DFT results

RbBiS2 in R-3m; G₀W₀@r²SCAN (with r²SCAN's spin-orbit coupling added); theoretical least direct gap by G0W0 with spin-orbit coupling: 2.09 eV; theoretical excess of the least direct gap over the band gap by G0W0 with spin-orbit coupling: 0.36 eV